Simulation summary

At the DFT (PBE) level, a KNaGe7(11-20) slab (P3m1, #156) (6.3 Å film) shows a γ_surf of 0.28 J m⁻². According to SCAN, the (0001) surface of Te (P3121) (10.0 Å film) has a γ_surf of 0.41 J m⁻². At the PET-MAD-S 1.6 (machine-learned potential) level, a FeB-type titanium monosilicide(010) slab (Pnma, #62) (9.1 Å film) shows a γ_surf of 2.04 J m⁻². According to EAM (force field), a NiCu5(010) slab (C2/m, #12) (7.5 Å film) has a γ_surf of 2.29 J m⁻².